Sr2CrN3 in P-1, electrons as charge carriers
functional: HSE06 + SOC
highest power factor over relaxation time (300 K): 9.9 ×10¹⁰ W/(m K² s)
highest power factor over relaxation time (600 K): 23 ×10¹⁰ W/(m K² s)
highest power factor over relaxation time (900 K): 32 ×10¹⁰ W/(m K² s)

MgSn3Se4 in R-3m
functional: r²SCAN+rVV10
vibrational free energy (50 K): 18 meV/atom
vibrational free energy (100 K): 11 meV/atom
vibrational free energy (200 K): -18 meV/atom
vibrational free energy (298 K): -59 meV/atom
vibrational free energy (600 K): -229 meV/atom
vibrational free energy (1000 K): -515 meV/atom

Ge2Sb2Se5 in P-3m1, T = 300 K
functional: r²SCAN+rVV10
frequency below which heat is carried in 100 nm grains (50%): 56 cm-1
frequency below which heat is carried in 100 nm grains (90%): 98 cm-1

BaRh2Sn2 in I4/mmm
functional: r2SCAN
phonon-limited resistivity at 300 K: 24.0 μΩ cm

SrCoAsO6 in P312
functional: r²SCAN+U and HSE06
electronic permittivity: 5.23
ionic permittivity: 8.47
refractive index: 2.29
birefringence: 0.641
reflectance below the gap: 0.153
electronic polarisability: 15.6 Å³ per formula unit

Cr3C2 (chrome carbide) in Pnma, T = 300 K
functional: r2SCAN
remark: metallic, and in good metals electrons carry most of the heat; the lattice part leaves out scattering by electrons, so may be too high
lattice thermal conductivity: 16 W/(m K)
isotopically pure lattice thermal conductivity: 16 W/(m K)
lattice thermal conductivity in 100 nm grains: 11 W/(m K)
lattice thermal diffusivity: 4.6 mm²/s
isochoric heat capacity: 3.50 MJ/(m³ K)
heat capacity weighted anharmonic linewidth percent of frequency: 0.96
measured: thermal conductivity = 0.188 W/(cm K)

LaCuIn in P-62m
functional: r2SCAN
plasma energy (a): 2.2 eV
plasma energy (c): 3.2 eV

orthorhombic gadolinium chromite, T = 600 K
functional: r²SCAN+U
frequency below which heat is carried in 100 nm grains (50%): 71 cm-1
frequency below which heat is carried in 100 nm grains (90%): 296 cm-1

C6H12Li2O12S2 in P-1, holes
functional: r²SCAN + SOC
remark: The holes are so heavy that they may hop rather than move in bands, which the calculation assumes
Seebeck coefficient at 600 K (doping 1e+18 per cm³): 758 μV/K
Seebeck coefficient at 600 K (doping 1e+19 per cm³): 560 μV/K
Seebeck coefficient at 600 K (doping 1e+20 per cm³): 360 μV/K
Seebeck coefficient at 600 K (doping 1e+21 per cm³): 150 μV/K

Sn4SeS5 in C2/m
functional: r²SCAN+rVV10
vibrational free energy (50 K): 28 meV/atom
vibrational free energy (100 K): 23 meV/atom
vibrational free energy (200 K): 1 meV/atom
vibrational free energy (298 K): -32 meV/atom
vibrational free energy (600 K): -175 meV/atom
vibrational free energy (1000 K): -425 meV/atom

Sr(N3)2 in Fddd, electrons
functional: r²SCAN + SOC
Seebeck coefficient at 900 K (doping 1e+18 per cm³): -643 μV/K
Seebeck coefficient at 900 K (doping 1e+19 per cm³): -446 μV/K
Seebeck coefficient at 900 K (doping 1e+20 per cm³): -254 μV/K
Seebeck coefficient at 900 K (doping 1e+21 per cm³): -102 μV/K

MnTaWO6 in P42nm
functional: r²SCAN+U and HSE06
electronic permittivity: 5.38
ionic permittivity: 32.7
refractive index: 2.32
birefringence: 0.021
reflectance below the gap: 0.158
electronic polarisability: 14.9 Å³ per formula unit

Bi3(TeO6)(BO3) in P63, holes
functional: HSE06 + SOC
Seebeck coefficient at 300 K (doping 1e+18 per cm³): 569 μV/K
Seebeck coefficient at 300 K (doping 1e+19 per cm³): 373 μV/K
Seebeck coefficient at 300 K (doping 1e+20 per cm³): 193 μV/K
Seebeck coefficient at 300 K (doping 1e+21 per cm³): 71 μV/K

La3ScO6 in R-3
functional: r2SCAN
mean on site force constant (La): 211 N/m
mean on site force constant (Sc): 211 N/m
mean on site force constant (O): 127 N/m

SnTeSe in C2/m, T = 300 K
functional: r²SCAN+rVV10
lattice thermal conductivity (a): 1.6 W/(m K)
lattice thermal conductivity (b): 4.5 W/(m K)
lattice thermal conductivity (c): 4.3 W/(m K)

BaZnSi in P63/mmc
functional: r2SCAN
highest mode slope: 9.4 cm-1/GPa
highest mode Gruneisen parameter: 1.74
least Gruneisen parameter of modes from 50 cm-1: 0.7
bulk modulus: 48 GPa

C6H4CdN4S2 in P21/m
functional: r²SCAN and r²SCAN+rVV10
static dielectric constant: 5.1

Sr3Mn2O6 in I4/mmm, T = 300 K
functional: r²SCAN+U
lattice thermal conductivity within one 100 nm grain (a): 5.0 W/(m K)
lattice thermal conductivity within one 100 nm grain (b): 5.0 W/(m K)
lattice thermal conductivity within one 100 nm grain (c): 2.5 W/(m K)

MgRuO4 in P21/c, T = 600 K
functional: r2SCAN
frequency below which heat is carried (50%): 94 cm-1
frequency below which heat is carried (90%): 258 cm-1

Cu2ZnO4 in R3m
functional: r2SCAN
rms displacement along one axis at 0 K (Cu): 0.037 Å
rms displacement along one axis at 0 K (Zn): 0.040 Å
rms displacement along one axis at 0 K (O): 0.054 Å

Al4CO4 (aluminum tetraoxycarbide) in Cmc21
functional: r2SCAN
largest longitudinal e: 0.44 C/m²
largest longitudinal d: 2.2 pC/N
largest shear d: 3.7 pC/N
size of hydrostatic d: 1.0 pC/N
largest longitudinal g: 40.9 mV m/N
largest thickness coupling k2: 1.4 %

Cu4TiSe4 in I-42m, holes
functional: r²SCAN + SOC
remark: The undoped crystal's own electrons and holes change the coefficient by 10 μV/K or more up to 10¹⁸ per cm³ at 900 K, and the second set's often at heavier doping and lower temperature too. Those values hang on the gap, and on giving electrons and holes the same relaxation time. r2SCAN usually makes a gap too narrow. HSE06 gives these bands a gap of 2.05 eV
highest power factor over relaxation time (300 K): 28 ×10¹⁰ W/(m K² s)
highest power factor over relaxation time (600 K): 51 ×10¹⁰ W/(m K² s)
highest power factor over relaxation time (900 K): 59 ×10¹⁰ W/(m K² s)

Ba2Cu3F12 in P-1
functional: r2SCAN
volume: 13.1 Å³/atom

Sr4Bi2S in Cmce
functional: HSE06 + SOC
undoped Seebeck coefficient (a, 300 K): -500 μV/K
undoped Seebeck coefficient (a, 600 K): -329 μV/K
undoped Seebeck coefficient (a, 900 K): -240 μV/K
undoped Seebeck coefficient (b, 300 K): -324 μV/K
undoped Seebeck coefficient (b, 600 K): -270 μV/K
undoped Seebeck coefficient (b, 900 K): -221 μV/K